{"formula": "WMoS2Se2", "sg": "#187", "case": "neutral Se self-interstitial, supercell size: 24 atoms, reference: pure elements", "xc": "vdW-DF-cx", "remark": "doubtful: it includes the strain energy of another functional's geometry", "E_f [eV]": 4.0}
{"formula": "MgHgSeTe", "sg": "#160", "case": "neutral Mg on the Te site, supercell size: 28 atoms, reference: pure elements", "xc": "PBEsol", "E_f [eV]": 1.1}
{"formula": "alpha-Ga2O3", "sg": "R-3c", "case": "neutral Ga vacancy, 40-atom cell, O-rich", "xc": "r2SCAN", "E_f [eV]": 4.5}
{"formula": "Sn4SSe7", "sg": "#6", "case": "neutral S on the Se site (site 2 of 7), supercell size: 24 atoms, reference: pure elements", "xc": "r2SCAN+D3(BJ)", "E_f [eV]": -0.2}
{"formula": "WTaS4", "sg": "#187", "case": "neutral vacant S site (next to 3 Ta), supercell size: 24 atoms, reference: pure elements", "xc": "r2SCAN", "remark": "doubtful: it includes the strain energy of another functional's geometry", "E_f [eV]": 2.7}
{"formula": "Al2PSb", "sg": "#115", "case": "neutral vacant Al site, supercell size: 32 atoms, reference: pure elements", "xc": "SevenNet-l3i5 (machine-learned potential)", "E_f [eV]": 1.9}
{"formula": "potassium iododichloride (KICl2)", "sg": "#14", "case": "neutral Cl on the I site (3-fold site), supercell size: 32 atoms, reference: pure elements", "xc": "LAK", "remark": "doubtful: it includes the strain energy of another functional's geometry", "E_f [eV]": 0.6}
{"formula": "KBi2", "sg": "#227", "case": "neutral Bi self-interstitial, supercell of 24 atoms, under bismuth-rich conditions", "xc": "PBE", "remark": "doubtful: the k-mesh, or the interpolation on it, may be too coarse", "E_f [eV]": 2.0}
{"formula": "CaRu2Ge2", "sg": "I4/mmm", "case": "neutral Ge vacancy, 25-atom cell, from the pure elements", "xc": "optB86b-vdW", "remark": "doubtful: it includes the strain energy of another functional's geometry", "E_f [eV]": 3.8}
{"formula": "Zr2Nb3CN4", "sg": "#8", "case": "neutral vacant N site (site 3 of 4), supercell size: 30 atoms, reference: pure elements", "xc": "vdW-DF2", "remark": "doubtful: it includes the strain energy of another functional's geometry", "E_f [eV]": 2.5}
{"formula": "In2AlP2Sb", "sg": "#107", "case": "neutral H in an interstitial position, supercell size: 30 atoms, reference: pure elements", "xc": "PBEsol", "remark": "doubtful: it includes the strain energy of another functional's geometry", "E_f [eV]": -0.4}
{"formula": "Ge2STe", "sg": "#8", "case": "neutral vacant S site, supercell size: 36 atoms, reference: pure elements", "xc": "r2SCAN", "remark": "doubtful: it includes the strain energy of another functional's geometry", "E_f [eV]": 2.0}
{"formula": "InGaAl2O6", "sg": "R3", "case": "neutral Al interstitial, 40-atom cell, from the pure elements", "xc": "PBE", "E_f [eV]": 3.2}
{"formula": "Zn2SiGeAs4", "sg": "#82", "case": "neutral vacant As site, supercell size: 40 atoms, reference: pure elements", "xc": "PBE+D3", "remark": "doubtful: it includes the strain energy of another functional's geometry", "E_f [eV]": 2.1}
{"formula": "Ge7SeTe6", "sg": "#146", "case": "neutral vacant Te site (site 2 of 2), supercell size: 28 atoms, reference: pure elements", "xc": "r2SCAN", "remark": "doubtful: a label or description may not fit the structure that was computed", "E_f [eV]": 1.6}
{"formula": "Mo4SSe3Te4", "sg": "#6", "case": "neutral vacant Se site (site 1 of 3), supercell size: 24 atoms, reference: pure elements", "xc": "r2SCAN+rVV10", "E_f [eV]": 3.4}
{"formula": "Zr4C3N", "sg": "#166", "case": "neutral vacant C site (site 2 of 2), supercell size: 32 atoms, reference: pure elements", "xc": "LDA", "remark": "doubtful: it includes the strain energy of another functional's geometry", "E_f [eV]": 1.5}
{"formula": "Al8P7As", "sg": "#160", "case": "neutral vacant Al site (site 5 of 8), supercell size: 48 atoms, reference: pure elements", "xc": "MACE-MPA-0 (machine-learned potential)", "E_f [eV]": 4.0}
{"formula": "Ge2Si", "sg": "#74", "case": "neutral Li in an interstitial position, supercell of 30 atoms, under germanium-rich conditions", "xc": "MS2", "remark": "doubtful: it includes the strain energy of another functional's geometry", "E_f [eV]": 0.4}
{"formula": "Zr2Ag", "sg": "#139", "case": "neutral vacant Zr site, supercell of 27 atoms, under silver-rich conditions", "xc": "PET-OMat-S (machine-learned potential)", "E_f [eV]": 2.5}
{"formula": "HfTiN2", "sg": "#123", "case": "neutral vacant Hf site, supercell size: 32 atoms, reference: pure elements", "xc": "PET-OMat-S (machine-learned potential)", "E_f [eV]": 3.1}
{"formula": "TaMoSe2Te2", "sg": "#156", "case": "neutral vacant Se site (next to 3 Mo), supercell size: 24 atoms, reference: pure elements", "xc": "PET-OMat-S (machine-learned potential)", "remark": "doubtful: it includes the strain energy of another functional's geometry", "E_f [eV]": 3.3}
{"formula": "SiGe", "sg": "Imm2", "case": "neutral Si-on-Ge antisite (site 5 of 5), 30-atom cell, Si-rich", "xc": "PBE", "remark": "doubtful: it includes the strain energy of another functional's geometry", "E_f [eV]": 0.0}
{"formula": "In2AsSb", "sg": "#166", "case": "neutral vacant In site, supercell size: 28 atoms, reference: pure elements", "xc": "MACE-MPA-0 (machine-learned potential)", "E_f [eV]": 0.6}
{"formula": "TiMoSi2", "sg": "#31", "case": "neutral Si on the Ti site, supercell size: 32 atoms, reference: pure elements", "xc": "r2SCAN", "remark": "doubtful: it includes the strain energy of another functional's geometry", "E_f [eV]": 4.0}
{"formula": "Mg5ZnO6", "sg": "#38", "case": "neutral vacant O site (site 5 of 6), supercell size: 48 atoms, reference: pure elements", "xc": "r2SCAN", "remark": "doubtful: it includes the strain energy of another functional's geometry", "E_f [eV]": 6.0}
{"formula": "scandium orthoniobate (ScNbO4)", "sg": "#4", "case": "neutral O self-interstitial, supercell size: 24 atoms, reference: pure elements", "xc": "MACE-MPA-0 (machine-learned potential)", "E_f [eV]": 0.5}
{"formula": "MgZnO2", "sg": "#166", "case": "neutral vacant Mg site, supercell size: 64 atoms, reference: pure elements", "xc": "SevenNet-l3i5 (machine-learned potential)", "E_f [eV]": 5.4}
{"formula": "Hg4SnGeSe8", "sg": "#5", "case": "neutral vacant Hg site (site 3 of 3), supercell size: 28 atoms, reference: pure elements", "xc": "AM05", "remark": "doubtful: it includes the strain energy of another functional's geometry", "E_f [eV]": 1.4}
{"formula": "W3S4Se2", "sg": "#156", "case": "neutral Se on the S site (site 4 of 4), supercell size: 36 atoms, reference: pure elements", "xc": "SevenNet-l3i5+D3(BJ) (machine-learned potential)", "E_f [eV]": 0.6}
{"formula": "Sn3N4", "sg": "P31c", "case": "neutral Sn vacancy (site 1 of 2), 28-atom cell, N-rich", "xc": "PBEsol", "E_f [eV]": 9.1}
{"formula": "GeSi4C", "sg": "#44", "case": "neutral Si on the Ge site, supercell size: 30 atoms, reference: pure elements", "xc": "PBE", "E_f [eV]": -0.5}